Calculated properties

We ran r2SCAN on a substitutional Rh dopant (Rh$_\text{Ge}$) in diamond-cubic Ge (Fd$\bar{3}$m) (at the measured lattice, charge -1, atom: Ge with 1 Rh at 2.34 Å and 3 Ge at 2.47 to 2.49 Å, 2.3 Å from the defect) and found that its net Bader charge on Ge in the ground state is 0.22 e and its Bader charge difference Δq of Ge (defective minus pristine crystal) is 0.22 e.

When the N–H complex (N$_\text{O}$–H$_\text{i}$) in rutile GeO$_{2}$ (P4$_{2}$/mnm) (charge state 0) is calculated with r2SCAN, the Bader atomic charge at a single Ge site (distance to defect centre: 2.8 Å) is 2.57 e, the O Bader charge (mean of 2 atoms, 3.0 Å from defect centre) is -1.30 e and the O Bader charge (mean of 2 atoms, 3.2 Å from defect centre) is -1.30 e.

We ran r2SCAN on the Sn–vacancy complex (Sn$_\text{Ge}$–V$_\text{Si}$) in zinc blende Si$_{0.5}$Ge$_{0.5}$ (an ordered alloy, charge -2, atom: Ge with 3 Si at 2.40 to 2.44 Å and 1 Sn at 2.93 Å, 2.2 Å from the defect) (remark: leaves out electrons in basins with no nucleus) and found that its net Bader charge on Ge in the ground state is -0.28 e and its Bader charge difference Δq of Ge (defective minus pristine crystal) is 0.07 e.